At the DFT-LDA level, SiGe2Sb3Te9 [Cm] (remark: doubtful: it includes the strain energy of another functional's geometry) shows a ΔH_mix relative to GeSbTe₃ (R3m) and SiSbTe₃ (R3m) of -2.241 meV per atom.